[HSE06] Ca6SnSiNF in F-43m: density ρ = 3.064 g/cc, avg. NN distance r_NN = 2.574 Å, a = 9.694 Å, mean Sn–neighbor distance (12 nearest neighbors) = 3.429 Å, mean Si–neighbor distance (12 nearest neighbors) = 3.429 Å
[HSE06] Sr₂CdSb₂(100) slab in Cmc2₁, 7.1 Å film: E_surf = 0.7 J m-2
[r2SCAN+rVV10] SnGe₃Te₄ in Pm, B replacing Ge (site 2 of 3), 1 in 12: a = 7.292 Å, lattice parameter b = 4.208 Å, lattice constant c = 7.802 Å, average nearest-neighbor distance at the 3-coordinate dopant site = 2.276 Å, per-atom volume change ΔV/V_0 = -0.915 %
[MS1] HfIr₃B₄ in P6₃/m, neutral Ir on the Hf site, 32-atom cell: DOS near E_F (about ±0.4 eV) = 0.255 states/eV per atom
[MS-PBEl] YbMgGe in Pnma: DOS near E_F (about ±0.4 eV) = 0.132 states/eV per atom
[HSEsol] Rb₄IBr₃F₄ in Amm2 (remark: doubtful: it includes the strain energy of another functional's geometry): mixing enthalpy with respect to I4/mmm RbIF and I4/mmm RbBrF = -6.442 meV per atom
[HSE06] Ru₆IrAg in P4/mmm, neutral Ir vacancy, 32-atom cell: DOS near E_F (about ±0.4 eV) = 1.030 states/eV per atom
[HSE06] Sr₃Al₂Si₂ in Immm, Sn replacing Si, 25% Sn: DOS near E_F (about ±0.4 eV) = 0.254 states/eV per atom
[r2SCAN] RhNi5Cu6 in P2/m, (001) surface, 12.3 Å film: DOS near E_F (about ±0.2 eV) = 1.069 states/eV per atom, spin polarization around the Fermi energy = -62.47 %, maximum atom-resolved spin moment = 0.831 μB
[r2SCAN] Pt₄Pd₅Ge₄(101) slab in I4/m, 11.1 Å film: avg. NN distance r_NN = 2.448 Å, film thickness measured between the outermost atomic centers = 9.705 Å, smallest interatomic separation = 2.373 Å
[r2SCAN-L] Si₂GeSn in I2₁2₁2₁, neutral Si on the Sn site, 32-atom cell, from the pure elements (remark: doubtful: it includes the strain energy of another functional's geometry): defect formation energy = -0.2 eV
[PBEsol] Pr₂O₂Te (praseodymium oxytelluride) in I4/mmm, (100) surface, 7.9 Å film: avg. NN distance r_NN = 2.415 Å, film thickness measured between the outermost atomic centers = 5.949 Å, smallest interatomic separation = 2.163 Å